Simulation summary

When an isolated sheet of NbSnS₂Se₂ (space group C2/m) (1L) is calculated with HSE06+D3(BJ), the average DOS within approximately ±0.2 eV of the Fermi level is 0.249 states/eV per atom.
We ran r2SCAN meta-GGA on Y substituting for Sr in SrCaBi6 (space group P4/mmm) (1 in 4) and found that its ΔE_sub is 0.37 eV.
We ran vdW-DF on Ag₄Al (space group C2/m) and found that its average DOS within approximately ±0.4 eV of the Fermi level is 0.271 states/eV per atom.
We ran DFT (PBEsol) on a platinum atom occupying a palladium lattice site (next to 4 In, 6 Pd and 4 Zn) in Pd₃ZnIn₂ (space group P4/mmm) (1/12 substitution) and found that its average DOS within approximately ±0.4 eV of the Fermi level is 0.377 states/eV per atom.
We ran N12 on the (001) surface of Hf5Ru6Sn (space group Immm) (20.4 Å film) and found that its work function Φ is 4.10 eV.
When an antimony atom occupying a bismuth lattice site (site 1 of 2) in Bi₃AsS₆ (space group Cmc2₁) (x_Sb = 16.7%) is calculated with WC (remark: doubtful: the cells may differ in a second way, such as a distortion that only some of them made, so their differences needn't come from the stated change), the calculated widest DOS gap near the Fermi level EF is 1.228 eV and the calculated ε(lowest unoccupied) − ε(highest occupied) is 1.228 eV.
When SrCuPtGe₂ (space group I-4m2) is calculated with DFT (PBEsol) (remark: without LO-TO splitting), the highest-frequency Γ mode without LO–TO splitting is 214 1/cm.
We ran DFT (PBEsol) on a (101) film of Sc2Sb (about 7 Å thick, with Cu for the outermost Sc) and found that its average DOS within approximately ±0.2 eV of the Fermi level is 0.384 states/eV per atom.
We ran HSE06 hybrid DFT on CsGaO₂ (space group C2/m) and found that its compression modulus is 111 GPa.
When Se substituting for Te (4-fold site) in V4AgTe8 (space group I-4m2) (1 in 16) is calculated with PBEsol+DMFT, the max. long-lived d moment (PM state) is 1.583 μB and the largest equal-time local magnetic moment of any d shell is 2.364 μB.
We ran BEEF-vdW on Cr₂ZrS₄ (space group C2/m) and found that its average DOS within approximately ±0.2 eV of the Fermi level is 0.402 states/eV per atom, its spin polarization P close to the Fermi level is 16.02 % and its maximum local spin moment is 2.787 μB.
We ran r2SCAN meta-GGA on neutral interstitial hydrogen in BeP₂ (beryllium diphosphide) (space group P2₁/c) (in the beryllium-rich limit, using a cell of 24 atoms) and found that its ΔEf is 1.78 eV.